Crystal, Space group, System, Theory, Remark, Result
In2Ga2AlN5, C2221, -0.5% uniaxial strain along [010], PBE, -, V/N 13.1 A^3/atom
YAl₂BO₆, R32, -, PBEsol, -, enthalpy of formation -2.72 eV atom⁻¹
MnCoB4, Pmm2, "+2.4% biaxial strain in the (001) plane, other dimensions held", PBEsol, -, electronic density of states near the Fermi level (within about 0.2 eV) 0.272 states/eV per atom; mean in-plane normal stress in the tension-positive convention 14.69 GPa
InGa₂N₃, P3m1, -, WC, doubtful: it includes the strain energy of another functional's geometry, enthalpy of formation -0.48 eV atom⁻¹